At the r2SCAN meta-GGA level, rhombohedral Ta4Nb2C5 (R-3m) shows a formation energy of -0.68 eV per atom.
According to r2SCAN+rVV10, monoclinic Ba2Nd7P6 (C2/m) has a formation energy of -1.42 eV per atom.
According to r2SCAN meta-GGA, high-pressure orthorhombic tungsten(IV) oxide has a formation energy of -2.10 eV per atom. In the lab, WO2 (P21/c) shows a formation enthalpy of -589.5 kJ/mol (298.15 K).
At the DFT (PBEsol) level, trigonal LaAl2Si2 (P-3m1) shows a formation energy of -0.42 eV per atom.
At the r2SCAN+rVV10 level, monoclinic TiTaS4 (P2/m) shows a formation energy of -1.37 eV per atom.
According to r2SCAN meta-GGA, tetragonal CaGeN2 (I-42d) has a formation energy of -0.79 eV per atom.
At the DFT-LDA level, orthorhombic LiSi2As3 (Cmc21) shows a formation energy of -0.20 eV per atom.
At the r2SCAN meta-GGA level, rhombohedral CaMgO2 (calcium magnesium dioxide) (R-3m) shows a formation energy of -3.00 eV per atom.